Simulation summary

freestanding (111)-oriented cubic fluorite CeO<sub>2</sub> (Fm-3m) film 5 cation layers thick, O → NH substitution, 3 per 51 Å² on each side / PBEsol on r2SCAN+rVV10 geometries (remark: not checked against measurements; sensitive to the arrangement of H) / magnitude of the vacuum-level step across the film 0.00 eV
free-standing rock-salt (Fm-3m) AlN(110) slab with 10 cation layers, 2×2 slab, coverage of 2 HF per 46 Å² on each face / r2SCAN on r2SCAN+rVV10 geometries (remark: not checked against measurements; sensitive to the arrangement of H) / magnitude of the vacuum-level step across the film 0.00 eV
a free-standing (100) film of 6 cation layers cut from antipolar orthorhombic (Pbca) Hf0.5Zr0.5O2, indexed on a 10.0 × 5.2 × 5.1 Å cell, Hf and Zr in alternate planes, with 2 HCl taken up on each face per 27 Å² cell / PBEsol on r2SCAN+rVV10 geometries (remark: not checked against measurements; sensitive to the arrangement of H) / magnitude of the vacuum-level step across the film 0.00 eV
a free-standing (110) film of 4 cation layers cut from rutile (P42/mnm) GeO2, 2×1 cell, with 2 NH3 taken up on each face per 36 Å² cell / PBEsol on r2SCAN+rVV10 geometries (remark: not checked against measurements; sensitive to the arrangement of H) / magnitude of the vacuum-level step across the film 0.00 eV